DFT results

Calculations on MgSe7Y4 (space group Cm, no. 8) with mBEEF yield a mean electron effective mass of 0.55 electron masses.
With HSE03, we obtain for CuPt2Zn (space group I-4m2, no. 119) a volume of 14.2 Å³ per atom.
Calculations on perovskite F3KZn (space group Pm-3m, no. 221) with DD-RSH-CAM yield a theoretical smallest direct gap of 11.96 eV.
With PET-OMAD-S (machine-learned potential), we obtain for Mo2Ti (space group Fmmm, no. 69) a formation energy of -0.08 eV per atom.